With r²SCAN, we obtain for a (11$\bar{2}$0) slab of ZrYHCl [R3m] (7.0 Å thick film) an E$_{vac}$ − E$_{VBM}$ of 2.88 eV. Calculations on the (110) surface of AuSbTe [C2/c] (12.6 Å film) with vdW-DF2 yield an E$_{vac}$ − E$_{VBM}$ of 5.02 eV. With r²SCAN+rVV10, we obtain for a sheet of CoC$_4$N$_2$H$_4$Cl$_2$ [Cmmm] (1L nanosheet) an E$_{vac}$ − E$_{VBM}$ of 5.24 eV. Calculations on the (110) surface of InAlAsSb [Pmn21] (11.2 Å film) with SCAN+rVV10 yield an E$_{vac}$ − E$_{VBM}$ of 5.12 eV. Calculations on a sheet of Mn$_2$MgO$_8$ with mTASK yield an E$_{vac}$ − E$_{VBM}$ of 8.85 eV. With HSE06, we obtain for the (001) surface of Ba5Sb4 [Cmce] (13.5 Å film) an E$_{vac}$ − E$_{VBM}$ of 2.83 eV. Calculations on the (100) surface of K4OBr2 [I4/mmm] (5.1 Å film) with r²SCAN yield an E$_{vac}$ − E$_{VBM}$ of 2.69 eV. With rVV10, we obtain for a sheet of Bi$_5$SbSe$_2$Te$_7$ [Cm] (1L nanosheet) an E$_{vac}$ − E$_{VBM}$ of 5.44 eV. With r²SCAN, we obtain for a (110) slab of Sn$_2$CaS$_3$ [I4/mmm] (8.6 Å thick film) an E$_{vac}$ − E$_{VBM}$ of 3.95 eV. Calculations on the (11-20) surface of MgBeZnTe3 [P3m1] (6.4 Å film) with HSE06 yield an E$_{vac}$ − E$_{VBM}$ of 5.96 eV. With r²SCAN, we obtain for a (100) slab of PtFr$_2$H$_2$ [I4/mmm] (4.4 Å thick film) an E$_{vac}$ − E$_{VBM}$ of 2.38 eV. Calculations on a (11$\bar{2}$0) slab of Sr$_3$NBi [P6$_3$/mmc] (7.2 Å thick film) with r²SCAN yield an E$_{vac}$ − E$_{VBM}$ of 2.46 eV.